r2SCAN+rVV10 gives rhombohedral Sr2PCl (R-3m, rhombohedral) a calculated band gap of 1.67 eV. HSE06 predicts that NaTbSe2 (R-3m) (remark: 4f levels left out) has a calculated band gap of 2.63 eV. HSE06 predicts that monoclinic lithium selenate (Li2SeO4) (P2_1/c, monoclinic) has a calculated band gap of 3.99 eV. HSE06 gives monoclinic BaZnB2O5 (C2, monoclinic) a calculated band gap of 5.46 eV.